Computed values

| Formula | Symmetry | Method | Result |
|---|---|---|---|
| tetragonal BaCdTe₂ | #140 | r²SCAN+rVV10 | density 6.34 g/cm³; energy above competing phases 26 meV/atom; cohesive energy 3.44 eV/atom |
| cubic Ni₁₂Si₃V | #229 | DFT-PBEsol | density 8.33 g/cm³; energy above competing phases 10 meV/atom; states at Fermi level 0.36 per eV per atom |